Formula  Space group  System  Method  Remark  Result
hydroxylated α-cristobalite SiO2(101) (single silanols, 4.9 OH/nm²)  -  Mo atom (in Cl3H2MoN; bonded to N and 3 Cl, and to O of the surface) of the adsorbed product of the step O-MoCl4* + NH3 → O-MoCl3(NH2)* + HCl (earlier: MoCl5 binds at O-H and loses Cl as HCl), adsorbed at a surface density of 0.61 × 10¹⁴ per cm²  r2SCAN on r2SCAN+rVV10 geometries  the product may have lower forms  initial-state Bader charge of Mo (no core hole) 2.22 e; final-state Bader charge of Mo, including the core-hole charge 1.93 e; on-site spin magnetic moment μs of Mo (ground state, no core hole) 0.88 μ_B; Mo atomic spin moment (core-hole state) 0.81 μ_B; gain in QTAIM electron population of the adsorbate due to the core hole (exaggerates the charge transfer) 0.33
Ta_Mo point defect in suspended monolayer 2H-MoSe2  -  -  HSE06  -  favored charge state with the Fermi energy at the gap centre -1 e; upper limit of the stable charge-state range 0.00 e; minimum stable charge state -1 e
amorphous HfO2 between TiN(001) electrodes with 5.2 more O per nm²  -  O atom (bonded to 4 Hf at 2.03 to 2.54 Å; 0.2 Å from the defect's centre; 4.2 Å into the amorphous HfO2 from the electrode's outer plane) at an O vacancy (4.2 Å into the amorphous HfO2 from the electrode's outer plane) in a stack  PBEsol ΔSCF on r2SCAN geometries  atoms' shifts narrowly missed their lab check; one small model of the interface; the stack has a lower, rebuilt form; includes a wider rearrangement of the stack; atoms move off their sites; the defect has rebonded away from its first site; the oxide's binding energies are probably too high  EB(O 1s) relative to EF, calibrated to one measured peak 530.55 eV
CoSi (cobalt monosilicide)  No. 198  F interstitial defect, F absorbed from F2 gas into its preferred site, coordinated to 2 Si and 2 Co  RPBE on rescaled r2SCAN geometries  not checked against measurements  E_sol (no ZPE) 2.95 eV; energy of dissolution (r2SCAN ZPVE included) 2.99 eV
Si (silicon)  -  Nb interstitial defect, net spin moment: 1 μB for charge 0, 0 μB for charge -1  HISS  such values missed their lab check  energy released on relaxing charge state 0 from the equilibrium geometry of charge state -1 to its own 0.09 eV; dimensionless Huang–Rhys coupling constant S for the defect relaxing in charge state 0 from its charge -1 geometry 3.3; accepting-mode phonon energy ħΩ for charge state 0, along the 0/-1 configuration coordinate 26 meV; energy released on relaxing charge state -1 from the equilibrium geometry of charge state 0 to its own 0.08 eV; dimensionless Huang–Rhys coupling constant S for the defect relaxing in charge state -1 from its charge 0 geometry 3.0; accepting-mode phonon energy ħΩ for charge state -1, along the 0/-1 configuration coordinate 27 meV
amorphous Ga-Zn-O with Ga:Zn = 1:1  -  O atom (bonded to 2 Ga and 1 Zn; 2.89 Å from the defect) at interstitial H (charge -1; as a hydroxyl; nearest metals Ga at 2.2 Å, Ga at 2.4 Å, Zn at 2.4 Å, Zn at 2.6 Å and Zn at 2.7 Å)  HSE06 on r2SCAN geometries  such values missed their lab check; a learned potential made the glass; metals trap two of the electrons, and in HSE06 such forms are almost never as stable as charge +1; includes a lasting rearrangement of the glass  oxygen-17 quadrupolar coupling C_Q 6.48 MHz
rock-salt titanium monocarbide  -  diffusion of interstitial O, path: the lowest for long-range travel  r²SCAN  not checked against measurements  diffusion energy barrier 4.38 eV; ΔVm (> 0 if the migration barrier rises under compression) 2.9 Å³; ∂Em/∂ε_biax in the (001) plane, tensile strain positive -71 meV/%; strain derivative of the migration barrier for uniaxial stress along [100] (tensile strain positive) -29 meV/%
an isolated pair of neutral Na and Cu atoms  -  lowest electronic state found  scalar-relativistic r2SCAN  -  excitation energy from the lowest to the next electron configuration found at 0.6 Å 0.53 eV; excitation energy from the lowest to the next electron configuration found at 0.7 Å 0.12 eV; excitation energy from the lowest to the next electron configuration found at 0.8 Å 0.06 eV; excitation energy from the lowest to the next electron configuration found at 0.9 Å 0.20 eV; excitation energy from the lowest to the next electron configuration found at 1 Å 0.58 eV; excitation energy from the lowest to the next electron configuration found at 1.1 Å 0.95 eV
Zn2SiO4 (amorphous)  -  reaction Zn-O + H2O → Zn-OH + H-O of one molecule with one Zn-O bond, one 1.93 Å bond, chosen for its low-lying saddle point, between the attacked Zn (bonded to 4 O) and the leaving O (bonded to 1 Si and 2 Zn, at 107° and 117° to the bond)  r2SCAN+rVV10  barely checked against measurements; a learned potential made the glass; other bonds change too; probably about 0.2 eV too low, to judge by coupled cluster on molecules; the search is unsure in glasses with a metal; the attacked bond doesn't fully break  energy of the transition state with respect to the separated reactants (free molecule and glass) -0.83 eV
amorphous Ga-Zn-O with Ga:Zn = 1:5  -  O atom (of those within 4 Å) whose 1s level changes most at an O vacancy (charge +2)  r2SCAN ΔSCF  not checked against measurements; a learned potential made the glass; some sites include a lasting rearrangement of the glass  1-sigma scatter of the oxygen 1s core-electron binding energy shift (ΔCEBE) across 8 sites 0.64 eV
a-InGaZnO4  -  O atom (bonded to 3 In and 1 Zn at 2.00 to 2.35 Å), pristine structure from quench run 2  LAK on r2SCAN geometries  such values missed their lab check; a learned potential made the glass  oxygen-17 quadrupolar coupling C_Q -1.65 MHz
gas-phase reaction CF3CHCHC(CF3)O → CF2CCHC(CF3)O + HF  -  -  transition-state theory on r2SCAN-D4//PBE0-D3(BJ) with Lindemann falloff  the same calculation in ωB97M-V missed its lab check on main-group rates  log10 of the rate coefficient in s⁻¹ at 300 °C with N2 as bath gas at 100 Pa -13.1
aqueous-phase deprotonation step [WO2(H2PO4)(OH)(H2O)2] → [WO2(HPO4)(OH)(H2O)2]⁻ + H⁺  -  ligand, in any protonation state: phosphate  PBE0-D3(BJ)/SMD//B3LYP-D4 with 12 explicit outer waters  the same calculation in ωB97M-V/SMD missed its lab check; the method's mean absolute error on like measurements is 2.2 log units  acid ionization constant (pK_a) at 25 °C -1.8
step in which adsorbed C2H5 and adsorbed O react to give adsorbed C2H4 and adsorbed OH on Ru(10-15)  -  -  rev-vdW-DF2  not checked against measurements  reaction energy at infinite separation of the adsorbed species -0.14 eV
Th solute at the Σ9(114)[1-10] STGB in fcc Ir  -  one Ir atom replaced by solute per 1.25 nm² of GB, 0.8 Å from the boundary plane  r²SCAN  this method missed its lab check  E_seg relative to a substitutional site in bulk Ir (negative if bound) -3.19 eV
interstitial H near the interface of amorphous Al2O3 on amorphous InGa3Zn2O8  -  4.0 Å into the amorphous InGa3Zn2O8 from interface 1, bonded to 1 O at charge +1, bonded to 1 Ga + 1 Zn at charge -1  HISS  one site in one model; shallow levels aren't counted  Fermi-level-independent charge state in the band gap of amorphous InGa3Zn2O8 1 e
gaseous AsCl2(OtBu)  -  name: (tert-butoxy)dichloroarsine  B2GP-PLYP-D3(BJ)//ωB97X-D3(BJ)  not checked against measurements; the ion is at best metastable  AIE 9.47 eV
2×2 Ga adatom structure of clean GaN(000-1)  -  reaction GaCl3(g) → GaCl2* + Cl* (dissociative adsorption; GaCl2 goes to the N rest atom and Cl to the Ga adatom) at an adatom and the nearest rest atom (bare Ga and bare N), surface supercell of 1.05 nm²  rev-vdW-DF2//r2SCAN+rVV10  not checked against measurements  pre-reaction adsorption energy, negative when bound -3.91 eV; ΔE_rxn from the separated reactants to the product -3.95 eV
gas-phase DEA reaction CrO2Cl + e⁻ → CrOCl + O⁻  -  -  CCSD(T)//ωB97X-D3(BJ)  not checked against measurements; some of this molecule's thresholds have a large triples correction; spin-contaminated  thermochemical threshold at 0 K 3.38 eV
IrO2 (iridium dioxide)  No. 136  vacancy-assisted W migration, substitutional on the Ir site, paired with V_Ir  RPBE on r2SCAN geometries  the same calculation in r2SCAN missed its lab check; a lower path may be missing  Q at fixed vacancy concentration 3.24 eV
amorphous In-Zn oxide (In:Zn = 1:3)  -  O atom (of those within 4 Å) whose 1s level changes most at an O vacancy holding two H (charge 0)  LAK ΔSCF on r2SCAN geometries  not checked against measurements; a learned potential made the glass; some sites include a lasting rearrangement of the glass  O 1s BE shift vs. the defect-free film's O mean (average of 4 sites) -0.16 eV; minimum ΔEB(O 1s) over 4 sites, referenced to the mean for O in the defect-free film -0.43 eV; Eb(O 1s, highest of 4 sites) − Eb(O 1s, defect-free film mean) 0.07 eV; 1-sigma scatter of the oxygen 1s core-electron binding energy shift (ΔCEBE) across 4 sites 0.25 eV
Ir2Si  Pnma  r2SCAN structure, axes b < a < c  HSE06  -  G/A (ballistic) across (001) 0.307 ×10¹⁵ S/m²; G/A (ballistic) across (100) 0.440 ×10¹⁵ S/m²; G/A (ballistic) across (010) 0.437 ×10¹⁵ S/m²; G/A (ballistic) across (110) 0.440 ×10¹⁵ S/m²; G/A (ballistic) across (101) 0.394 ×10¹⁵ S/m²; G/A (ballistic) across (011) 0.422 ×10¹⁵ S/m²
gas-phase dissociative ionization e⁻ + Mg(NMe2)2 → Mg(NMe2)⁺ + NMe2 + 2 e⁻  -  -  r2SCAN-D4//ωB97X-D3(BJ)  not checked against measurements; a ground state's spin is unsure  thermochemical threshold at 0 K 9.27 eV
gaseous FeH(CO)2  -  name: dicarbonylhydridoiron  r2SCAN-D4//ωB97X-D3(BJ)  not checked against measurements  VDE (anion) 2.44 eV
aqueous Zr-O scission with HF2⁻ as the etching species (Zr(OH)3-OZr(OH)3 cluster for ZrO2)  -  3 additional explicit H₂O, etchant at 1 mol L⁻¹, path starting with binding of the new group at the metal center  ωB97M-V/SMD//B3LYP-D4  this method missed its lab check; includes the metal's uptake of water; the metal may hold too few waters; forms with a further bridge, which can be much lower, were left out  Gibbs free energy of the reactant complex relative to the separated reactants at 25 °C -26.6 kJ/mol; Gibbs free energy of the first transition state (Zr-F bond formation) relative to the separated reactants at 25 °C -13.3 kJ/mol; relative free energy ΔG of IM1 at 25 °C (bond still intact, new ligand other than water at the metal centre, separated reactants taken as zero) -97.1 kJ/mol; ΔG‡(TS2) with respect to the separated reactants for Zr–F bond formation at 25 °C -52.6 kJ/mol; relative Gibbs energy ΔG of INT2 (bond uncleaved, incoming non-water group bound to the metal, 25 °C, separated reactants as zero) -123.6 kJ/mol; Gibbs free energy change at 25 °C from the separated reactants to the third transition state (2 H transfers) -84.9 kJ/mol
HfO2 on InP(001) (In-term.)  -  O atom (bonded to 2 Hf at 1.90 to 2.02 Å with an angle of 120°; 4.6 Å into the amorphous HfO2 from the interface) in a stack  PBEsol ΔSCF on HSE06 geometries  atoms' shifts narrowly missed their lab check; one small model of the interface  O 1s core-level shift with respect to the mean binding energy in the a-HfO2 interior -0.86 eV; O 1s binding-energy shift in the initial-state approximation, referenced to the mean line inside the amorphous HfO2 layer -0.76 eV; O 1s final-state shift vs. the mean BE inside the a-HfO2 layer -0.10 eV
interstitial O in amorphous In-Ga-Zn oxide (In:Ga:Zn = 5:1:3)  -  mean over sites  HSE06 (relaxed in HSE06)  a learned potential made the glass; not checked against measurements, and a related check on crystals missed  (−/0) CTL below the CBM 0.45 eV; (2−/−) CTL below the CBM 1.05 eV; (2−/0) CTL above the VBM 1.43 eV; (−/0) CTL above the VBM 1.73 eV; (2−/−) CTL above the VBM 1.14 eV
Ru 5-atom cluster supported on TiN(111) with a complete O layer occupying the next layer of N sites  -  putative global minimum, unreacted with the surface  PBEsol  the same calculation in r2SCAN+rVV10 missed its lab check; rests on an intact structure that is metastable against reacting with the surface; an idealized termination  energy cost of dividing into two surface-bound clusters with 3 and 2 atoms 5.10 eV
zinc-blende aluminium phosphide  No. 216  Y atom occupying an Al lattice site, uncharged  PBEsol  from a small supercell, whose images affect the defect strongly  yttrium–phosphorus distance for the 4 closest phosphorus neighbors 2.63 Å; Y–P bond-stretching stiffness for each of the 4 P atoms closest to Y 7.4 eV/Å²
amorphous 2:2:1 indium-gallium-zinc oxide  -  Ga atom (bonded to 4 O at 1.80 to 1.90 Å), pristine structure from quench run 8  LAK on r2SCAN geometries  such values missed their lab check; a learned potential made the glass  nuclear quadrupole coupling constant C_Q of ⁷¹Ga 21.7 MHz
amorphous 2:1:2 indium-gallium-zinc oxide  -  Ga atom (neighbours O at 1.85, 1.87, 1.94, 1.98 and 1.98 Å; nearest metal Ga at 2.81 Å; 2.54 Å from the defect) at interstitial H (charge +1; as a hydroxyl; nearest metals Ga at 2.3 Å, Ga at 2.5 Å, Zn at 2.7 Å, Ga at 3.3 Å and In at 3.3 Å)  LAK ΔSCF on r2SCAN geometries  not checked against measurements; a learned potential made the glass; includes a lasting rearrangement of the glass; without the cell's charged background, about 0.2 eV higher per unit of positive charge  Ga 2p binding energy relative to the average for gallium in the defect-free film 0.02 eV
substitutional Ta atom in the top layer of Mo(110)  -  -  r2SCAN+rVV10 on rescaled rev-vdW-DF2 geometries  the same calculation in rev-vdW-DF2 missed its lab check on pure metals; run without spin, though it may be magnetic  E_sub (Ta replacing Mo, solid Ta and Mo as references) -0.58 eV; ΔE_seg (this site minus the equivalent site at 4.4 Å depth) 0.00 eV